PbI2 (P-3m1): calculated and measured properties

Cohesive energy: calculated: GGA-PBE 2.53 eV/atom | measured: 139.7 kcal/mol, or 2.019 eV per atom
Electronic dielectric constant: calculated: LDA 7.02 | measured: 5.9 (along c, infrared reflectivity)
Density: calculated: HSE06+D3 6.35 g/cm³; LDA 6.52 g/cm³; GGA-PBE 5.16 g/cm³ | measured: 6160 kg/m³, or 6.16 g/cm³ (hexagonal, 298 K); 6.18 g/cm³ (hexagonal); 6.2 g/cm³ (hexagonal, layered); 6.06 g/cm³ (C6 type)